DFT results

crystal, space group, functional, result
F6SnZr, "Cmme, No. 67", r2SCAN+rVV10, effective mass of electrons 2.40 mₑ
CdIn4P4S, R3m, DFT-HSE06, calculated minimum direct band gap 1.30 eV; calculated Eg^SOC 1.27 eV
Pb8Zn(BO3)6, R-3, DFT-r2SCAN, occupation n_6s per Pb atom 1.8; centroid of the occupied Pb 6s PDOS (E_VBM = 0) -5.47 eV; occupation n_6p per Pb atom 1.0; centroid of the occupied Pb 6p PDOS (E_VBM = 0) -3.02 eV; occupation n_3d per Zn atom 10; centroid of the occupied Zn 3d PDOS (E_VBM = 0) -4.05 eV
AlCa4Mn3O10, "Pm, No. 6", r2SCAN+U, effective mass of electrons along the crystallographic b axis 0.54 mₑ; electron effective mass in a direction tilted 12 degrees from the c axis 0.59 mₑ; conduction-band effective mass 12° off the bc-plane normal 0.88 mₑ
Ag2In2Li2ScY, "P-4m2, No. 115", DFT-r2SCAN, plasma energy 1.47 eV; root mean square (RMS) electron velocity on the Fermi surface 3.03 ×10⁵ m/s; figure of merit ρ0λ 71.0 ×10⁻¹⁶ Ω m²; smallest intraband plasma frequency 1.47 eV; ħω_p (max) 1.48 eV; best-axis ρλ 70.8 ×10⁻¹⁶ Ω m²
GaIn2Mg5, "I4/mmm, No. 139", DFT-r2SCAN, occupation n_4p per Ga atom 3.5; EF-referenced center of mass of the occupied Ga 4p partial DOS -2.47 eV
C4Nb5Ta, "C2/m, No. 12", DFT-r2SCAN, Ta 5d partial density of states at the Fermi level per eV per Ta atom 0.26; Nb 4d partial density of states at the Fermi level per eV per Nb atom 0.44; C 2p partial density of states at the Fermi level per eV per C atom 0.070
Ca8N2Ni, "C2/m, No. 12", DFT-r2SCAN, calculated energy band gap 0.0 eV
Ni2SeTaTe2, "P2_1/m, No. 11", r2SCAN+rVV10, shortest Ni–Se distance 2.36 Å; nearest-neighbour Ni–Ni distance 2.49 Å; shortest Ta–Se distance 2.49 Å; shortest Ni–Te distance 2.52 Å
Ga3Ti4W, "I4/mmm, No. 139", DFT-r2SCAN, absorption cross section per unit volume of a small sphere in water from 400 to 700 nm 9.7 μm²/μm³; absorption cross section per unit volume of a small sphere in water from 700 to 1350 nm 3.3 μm²/μm³
Fe4Au, I4/m, DFT-r2SCAN, real part ε1 of the complex permittivity for 633 nm light -7.3; ε2 at 633 nm 16
LaHfSn3, P63/mmc, DFT-r2SCAN, absorption cross section per unit volume of a small sphere in water from 400 to 700 nm 13 μm²/μm³; absorption cross section per unit volume of a small sphere in water from 700 to 1350 nm 4.2 μm²/μm³